First-principles data

KTi₄AsO₂Te₂ (No. 123) / r2SCAN / rigidity modulus: 38 GPa / elastic modulus: 96 GPa
La₅CTe₄ (No. 87) / r2SCAN+rVV10 / rigidity modulus: 30 GPa / elastic modulus: 78 GPa
TlF₃·H₂O (No. 8) / r2SCAN+rVV10 / rigidity modulus: 18 GPa / elastic modulus: 50 GPa
La4IrCu2Si3HCl (P3m1) / r2SCAN / rigidity modulus: 37 GPa / elastic modulus: 95 GPa
Mg3CoO4 (Pm-3m) / r2SCAN+U / rigidity modulus: 120 GPa / elastic modulus: 293 GPa
FeAuSe2 (Pna21) / r2SCAN / rigidity modulus: 11 GPa / elastic modulus: 29 GPa
Rh₂Pt₃Bi₂Sb₄ (No. 164) / r2SCAN+D3 / rigidity modulus: 30 GPa / elastic modulus: 83 GPa
TlCaB5O10 (P21/c) / r2SCAN / rigidity modulus: 66 GPa / elastic modulus: 169 GPa
Ba₂Y₂Sc₆In₂Al₂O₃ (No. 139) / r2SCAN / rigidity modulus: 35 GPa / elastic modulus: 85 GPa
Sn₄SF₆ (No. 146) / r2SCAN+rVV10 / rigidity modulus: 5 GPa / elastic modulus: 14 GPa
BiHgO₂Cl (No. 11) / r2SCAN+rVV10 / rigidity modulus: 18 GPa / elastic modulus: 47 GPa
Nb₂MoO₈ (No. 8) / r2SCAN / rigidity modulus: 58 GPa / elastic modulus: 152 GPa